Simulation summary

ωB97X-D3(BJ) run on the gas-phase silylation GeCl4 + SiH4 → GeCl3SiH3 + HCl finished: molar activation entropy from infinitely separated reactants along the singlet reaction path at 1 bar and 298 K = -124.4 J/(mol K), vibrational zero-point component of Δ‡H on the singlet PES referenced to the separated reactants = -2.2 kJ/mol
ωB97X-D3(BJ) run on abstraction reaction InF3 + H → InF2 + HF in the gas phase finished: activation entropy ΔS‡ at 298 K and 1 bar for the doublet pathway from isolated reactants = -86.8 J/(mol K), ZPE correction to the doublet barrier height measured from the isolated reactants = 7.4 kJ/mol
ωB97X-D3(BJ) run on the gas-phase silylation Ni(acac)2 + Si2H6 → Ni(SiH3)(acac) + SiH3OC(CH3)(CHC(CH3)(O)), acac: acetylacetonate (remark: a ground state's spin is unsure) finished: triplet-path activation entropy from the free reactants (298 K, 1 bar) = -192.1 J/(mol K), change in zero-point energy on going from the free reactants to the triplet transition state = 8.6 kJ/mol
ωB97X-D3(BJ) run on gas-phase reaction HfI4 + Si(NH2)3 → HfI3 + SiI(NH2)3, second reactant: a molecular model of a K centre, which is a threefold Si with an unpaired electron; surface modeled: silicon nitride (remark: another of the model's groups binds in the highest saddle, which may lie too low) finished: activation entropy ΔS‡ at 298 K and 1 bar for the doublet pathway from isolated reactants = -192.1 J/(mol K), ZPE correction to the doublet barrier height measured from the isolated reactants = 10.2 kJ/mol
ωB97X-D3(BJ) run on addition reaction WOF4 + SiH4 → WH(SiH3O)F4 in the gas phase finished: molar activation entropy from infinitely separated reactants along the singlet reaction path at 1 bar and 298 K = -135.7 J/(mol K), vibrational zero-point component of Δ‡H on the singlet PES referenced to the separated reactants = 7.8 kJ/mol
ωB97X-D3(BJ) run on gas-phase reaction Si(CH3)2(N(CH3)2)2 + SiF(OSiH3)3 → SiF(CH3)2(N(CH3)2) + Si(OSiH3)3(N(CH3)2), second reactant: a molecular model of a fluoride; surface modeled: silica finished: molar activation entropy from infinitely separated reactants along the singlet reaction path at 1 bar and 298 K = -241.2 J/(mol K), vibrational zero-point component of Δ‡H on the singlet PES referenced to the separated reactants = 12.3 kJ/mol
ωB97X-D3(BJ) run on gas-phase protolysis WOCl4 + (CH3)2NNH2 → WO(CH3N(CH3)NH)Cl3 + HCl finished: molar activation entropy from infinitely separated reactants along the singlet reaction path at 1 bar and 298 K = -194.9 J/(mol K), vibrational zero-point component of Δ‡H on the singlet PES referenced to the separated reactants = -5.6 kJ/mol
ωB97X-D3(BJ) run on oxidative addition reaction Rh(CH2CHCH2)(CO)2 + CH3CH2I → Rh(CH2CHCH2)(C2H5)I(CO)2 in the gas phase finished: molar activation entropy from infinitely separated reactants along the singlet reaction path at 1 bar and 298 K = -177.2 J/(mol K), vibrational zero-point component of Δ‡H on the singlet PES referenced to the separated reactants = 0.4 kJ/mol
ωB97X-D3(BJ) (ωB97X-V for some structures) run on gas-phase reaction MoOF4 + cyclo[OSiH2OSiH2OSiH2OSiH2] → MoO(OSiH2OSiH2OSiH2OSiH2F)F3, second reactant: a molecular model of a siloxane ring of four Si; surface modeled: silica finished: molar activation entropy from infinitely separated reactants along the singlet reaction path at 1 bar and 298 K = -184.3 J/(mol K), vibrational zero-point component of Δ‡H on the singlet PES referenced to the separated reactants = 3.4 kJ/mol
ωB97X-D3(BJ) run on gas-phase ligand exchange between SiF4 and BH3 to form SiHF3 and BH2F finished: molar activation entropy from infinitely separated reactants along the singlet reaction path at 1 bar and 298 K = -133.1 J/(mol K), vibrational zero-point component of Δ‡H on the singlet PES referenced to the separated reactants = 15.1 kJ/mol
ωB97X-D3(BJ) run on protolytic cleavage of a ligand from TiF4 by (CH3)2NNH2 yielding Ti(CH3N(CH3)NH)F3 and HF in the gas phase finished: molar activation entropy from infinitely separated reactants along the singlet reaction path at 1 bar and 298 K = -172.9 J/(mol K), vibrational zero-point component of Δ‡H on the singlet PES referenced to the separated reactants = -3.0 kJ/mol
ωB97X-D3(BJ) (ωB97X-V for some structures) run on gas-phase silylation reaction Mo(N(CH3)2)4 + SiH4 → Mo(N(CH3)2)3(SiH3) + HN(CH3)2 finished: molar activation entropy from infinitely separated reactants along the singlet reaction path at 1 bar and 298 K = -154.1 J/(mol K), vibrational zero-point component of Δ‡H on the singlet PES referenced to the separated reactants = 0.8 kJ/mol
ωB97X-D3(BJ) run on oxidative addition reaction Rh(CH2CHCH2)(CO) + H2O → RhH(CH2CHCH2)(OH)(CO) in the gas phase finished: molar activation entropy from infinitely separated reactants along the singlet reaction path at 1 bar and 298 K = -155.7 J/(mol K), vibrational zero-point component of Δ‡H on the singlet PES referenced to the separated reactants = -0.9 kJ/mol
ωB97X-D3(BJ) run on protolytic cleavage of a ligand from TaCl5 by (CH3)2NNH2 yielding Ta(CH3N(CH3)NH)Cl4 and HCl in the gas phase finished: molar activation entropy from infinitely separated reactants along the singlet reaction path at 1 bar and 298 K = -186.7 J/(mol K), vibrational zero-point component of Δ‡H on the singlet PES referenced to the separated reactants = -8.0 kJ/mol
ωB97X-D3(BJ) run on gas-phase silylation Ti(N(CH3)2)2Cl2 + SiH4 → Ti(N(CH3)2)2(SiH3)Cl + HCl finished: molar activation entropy from infinitely separated reactants along the singlet reaction path at 1 bar and 298 K = -155.7 J/(mol K), vibrational zero-point component of Δ‡H on the singlet PES referenced to the separated reactants = -0.6 kJ/mol
ωB97X-D3(BJ) run on the gas-phase protolysis SiH2Cl2 + (CH3)2NNH2 → SiHCl2NHN(CH3)2 + H2 finished: molar activation entropy from infinitely separated reactants along the singlet reaction path at 1 bar and 298 K = -178.9 J/(mol K), vibrational zero-point component of Δ‡H on the singlet PES referenced to the separated reactants = -7.3 kJ/mol
ωB97X-D3(BJ) run on gas-phase abstraction Ir(MeCp)(cod) + H → Ir(cyclo[C(CH2)CHCHCHCH])(cod) + H2, cod: 1,5-cyclooctadiene finished: activation entropy ΔS‡ at 298 K and 1 bar for the doublet pathway from isolated reactants = -98.3 J/(mol K), ZPE correction to the doublet barrier height measured from the isolated reactants = -6.6 kJ/mol
ωB97X-D3(BJ) run on gas-phase reaction Al(CH3CH(CH3)O)(CH3)2 + Si(OCH3)(OSiH3)3 → Al(CH3CH(CH3)O)(CH3O)(CH3) + Si(CH3)(OSiH3)3, second reactant: a molecular model of a methoxy group; surface modeled: silica finished: molar activation entropy from infinitely separated reactants along the singlet reaction path at 1 bar and 298 K = -280.8 J/(mol K), vibrational zero-point component of Δ‡H on the singlet PES referenced to the separated reactants = 12.4 kJ/mol
ωB97X-D3(BJ) run on the gas-phase reaction Al(CH3CH(CH3)O)(CH3)2 + cyclo[NHSiH2NHSiH2] → Al(cyclo[NSiH2NHSiH2])(CH3)2 + CH3CH(CH3)OH, second reactant: a molecular model of a silazane ring of two Si; surface modeled: silicon nitride (remark: a structure keeps a stray imaginary mode) finished: molar activation entropy from infinitely separated reactants along the singlet reaction path at 1 bar and 298 K = -197.5 J/(mol K), vibrational zero-point component of Δ‡H on the singlet PES referenced to the separated reactants = -3.2 kJ/mol
ωB97X-D3(BJ) run on gas-phase reaction MoCl5 + HOSiH2OSiH2OH → Mo(OSiH2OSiH2OH)Cl4 + HCl, path: proton relay through the neighboring OH; second reactant: a molecular model of a pair of neighbouring silanols; surface modeled: silica finished: activation entropy ΔS‡ at 298 K and 1 bar for the doublet pathway from isolated reactants = -227.0 J/(mol K), ZPE correction to the doublet barrier height measured from the isolated reactants = 3.6 kJ/mol
ωB97X-D3(BJ) run on gas-phase abstraction Ru(C2H5)Cp(CO)2 + NH2 → Ru(C2H4)Cp(CO)2 + NH3 finished: activation entropy ΔS‡ at 298 K and 1 bar for the doublet pathway from isolated reactants = -137.5 J/(mol K), ZPE correction to the doublet barrier height measured from the isolated reactants = -3.1 kJ/mol
ωB97X-D3(BJ) run on gas-phase reaction HF + Si(CH3)(OSiH3)3 → CH4 + SiF(OSiH3)3, second reactant: a molecular model of a methyl; surface modeled: a low-k organosilicate finished: molar activation entropy from infinitely separated reactants along the singlet reaction path at 1 bar and 298 K = -157.5 J/(mol K), vibrational zero-point component of Δ‡H on the singlet PES referenced to the separated reactants = 2.2 kJ/mol
ωB97X-D3(BJ) run on addition reaction WO2Cl2 + H2 → W(OH)2Cl2 in the gas phase finished: molar activation entropy from infinitely separated reactants along the singlet reaction path at 1 bar and 298 K = -126.8 J/(mol K), vibrational zero-point component of Δ‡H on the singlet PES referenced to the separated reactants = 7.4 kJ/mol
ωB97X-D3(BJ) run on the gas-phase reaction Si(CH3)3(N(CH3)2) + Si(OH)(OSiH3)3 → Si(CH3)3(OSi(OSiH3)3) + HN(CH3)2, second reactant: a molecular model of a lone silanol; surface modeled: silica finished: molar activation entropy from infinitely separated reactants along the singlet reaction path at 1 bar and 298 K = -242.6 J/(mol K), vibrational zero-point component of Δ‡H on the singlet PES referenced to the separated reactants = 15.5 kJ/mol
ωB97X-D3(BJ) run on gas-phase ligand-exchange reaction TaF5 + SiH3N(CH3)2 → Ta(N(CH3)2)F4 + SiH3F finished: molar activation entropy from infinitely separated reactants along the singlet reaction path at 1 bar and 298 K = -192.8 J/(mol K), vibrational zero-point component of Δ‡H on the singlet PES referenced to the separated reactants = 8.4 kJ/mol
ωB97X-D3(BJ) run on bimolecular gas-phase abstraction step SiH3 + SiH2Cl2 → SiH3Cl + SiH2Cl finished: activation entropy ΔS‡ at 298 K and 1 bar for the doublet pathway from isolated reactants = -140.0 J/(mol K), ZPE correction to the doublet barrier height measured from the isolated reactants = 8.2 kJ/mol
ωB97X-D3(BJ) run on gas-phase ligand exchange between VOCl3 and AlH3 to form VH(O)Cl2 and AlH2Cl finished: molar activation entropy from infinitely separated reactants along the singlet reaction path at 1 bar and 298 K = -148.9 J/(mol K), vibrational zero-point component of Δ‡H on the singlet PES referenced to the separated reactants = 10.0 kJ/mol
ωB97X-D3(BJ) run on gas-phase ligand exchange between SiCl4 and Si2H6 to form SiHCl3 and SiH3SiH2Cl finished: molar activation entropy from infinitely separated reactants along the singlet reaction path at 1 bar and 298 K = -146.8 J/(mol K), vibrational zero-point component of Δ‡H on the singlet PES referenced to the separated reactants = 6.3 kJ/mol
ωB97X-D3(BJ) run on gas-phase oxidative addition Rh(MeCp) + NH3 → RhH(MeCp)(NH2) finished: molar activation entropy from infinitely separated reactants along the singlet reaction path at 1 bar and 298 K = -155.3 J/(mol K), vibrational zero-point component of Δ‡H on the singlet PES referenced to the separated reactants = -2.3 kJ/mol
ωB97X-D3(BJ) run on gas-phase reaction Ir(acac) + NH3 → IrH(acac)(NH2), acac: acetylacetonate finished: molar activation entropy from infinitely separated reactants along the singlet reaction path at 1 bar and 298 K = -140.8 J/(mol K), vibrational zero-point component of Δ‡H on the singlet PES referenced to the separated reactants = -4.3 kJ/mol
ωB97X-D3(BJ) run on the gas-phase ligand exchange AlH(CH3)2 + SiH3N(CH3)2 → AlH(N(CH3)2)(CH3) + SiH3CH3 finished: molar activation entropy from infinitely separated reactants along the singlet reaction path at 1 bar and 298 K = -217.8 J/(mol K), vibrational zero-point component of Δ‡H on the singlet PES referenced to the separated reactants = 13.7 kJ/mol
ωB97X-D3(BJ) run on gas-phase ligand exchange between MoBr4 and Si2H6 to form MoHBr3 and SiH3SiH2Br finished: triplet-path activation entropy from the free reactants (298 K, 1 bar) = -152.1 J/(mol K), change in zero-point energy on going from the free reactants to the triplet transition state = 4.9 kJ/mol